Formula	Symmetry	System	Theory	Remark	Result
ordered Ge0.875Si0.125	Cm, no. 8	-	DFT (r2SCAN)	-	cell length a 13.22 Å; unit cell dimension b 3.992 Å; cell parameter along the c axis 6.901 Å; crystal density 4.966 g/cm3; average nearest-neighbor distance ⟨d_NN⟩ 2.427 Å; β (conventional cell) 100.1 degrees
MgHf3N4	I4/mmm	-	MACE-MPA-0 (machine-learned potential)	without LO-TO splitting	highest optical phonon frequency at Γ 451 cm^-1
Gd-Ni-In compound Gd2Ni2In	P4/mbm, no. 127	-	hybrid DFT (HSE06)	-	density of electronic states g(E) within roughly 0.2 eV on either side of the Fermi level 0.429 states/eV per atom; spin polarization near E_F 4.52 %; maximum spin magnetic moment on a single atom 7.134 Bohr magnetons
Hg5ZnS4TeSe	Pm	-	GAM	-	cell volume per atom 29 Å³/atom
strontium cobalt hydride (Sr2CoH5)	I4mm, no. 107	-	DFT (r2SCAN)	doubtful	m_e* 1.35 mₑ
manganese rhodium germanide (Mn2Rh3Ge)	P-3m1, no. 164	at 3 GPa	hybrid DFT (HSE06)	-	net magnetic moment μ 1.6 μ_B/atom
barium titanium selenide	I4/mcm, no. 140	-	PET-MAD-S 1.6 (machine-learned potential)	without LO-TO splitting	highest optical phonon frequency at Γ 250 cm^-1
HfNbSe3Te	P3m1, no. 156	-	r2SCAN+rVV10	-	stiffness matrix element C33 41.08 GPa; stiffness matrix element C44 13.16 GPa; ν_VRH 0.212